DFT results

Measurements on ZrTe5 (Cmcm) find a density of 6.102 g/cm³ (X-ray lattice constants).
Q: What does rev-vdW-DF2 give for ZrTe5 (Cmcm)?
A: The mass per unit volume is 6.02 g/cc, the energy above the convex hull of competing phases is -6 meV per atom and the total DOS at the Fermi energy is 0.05 per eV per atom.